DFT results

| crystal | system | method | remark | quadrupole coupling C_Q of ⁷¹Ga [MHz] |
|---|---|---|---|---|
| amorphous In-Ga-O with In:Ga = 1:5 | Ga atom (bonded to 5 O; 2.84 Å from the defect) at interstitial H (charge -1; as H on metal; nearest metals Ga at 1.6 Å, Ga at 2.3 Å, Ga at 2.4 Å, Ga at 2.8 Å and Ga at 3.0 Å) | LAK on r2SCAN geometries | such values missed their lab check; a learned potential made the glass; usually not the lowest form at this charge | 14.8 |